Computed values

Within r2SCAN, a molybdenum substitutional on tungsten in tetragonal HfWTi2O8 (hafnium tungsten titanium oxide) in No. 115 (1 in 4) (remark: doubtful) is found to have a substitution energy of -0.46 eV.

C substituting for N (site 2 of 3) in Cr3N2 in C2/m (1 in 18) was studied in MS0 (remark: doubtful: it includes the strain energy of another functional's geometry), where its substitution energy equals 0.92 eV.